Computed values

RPBE//r2SCAN+rVV10 gives the removal of one surface atom as SiH4(g) on Si(100)-p(2×2) + 3.4 H/nm², adsorbed on the bare buckled-dimer surface (1.18 nm² surface cell) (remark: not checked against measurements; an upper bound) an E$_{rem}$, lowest value among the sites found, any ligands sourced from the surface of 4.79 eV.